| crystal | symmetry | functional | remark | energy relative to the composition-weighted average of MgZn4Se5 and MgZn4Te5 in their I-4 forms [meV per atom] |
|---|---|---|---|---|
| MgZn4Te2Se3 | P1, triclinic | HSE06 | doubtful: it includes the strain energy of another functional's geometry | 18.68 |